{"compound": "Ta3NbO10", "space_group": "P4mm", "method": "PBEsol", "conduction-band effective mass [m0]": 0.39}